When a substitutional Zr dopant in Si (in its lowest form at each charge) is calculated with HSE, the lowest principal value of the force dipole tensor at defect charge q = 0 (positive when it dilates the crystal) is -7.8 eV, the middle principal value of the elastic dipole tensor P$_{ij}$ at q = 0 (positive = expands the crystal) is 9.6 eV and the highest principal component of the elastic dipole tensor, P$_{max}$ (charge state 0, positive for expansion of the host) is 9.6 eV.
When In on the Ge site in orthorhombic GeSe is calculated with HSE (remark: may be too deep; a charge may not be stable; not checked against measurements), the (−/0) charge transition level above the VBM is 0.49 eV and the (−/0) charge transition level below the CBM is 0.88 eV.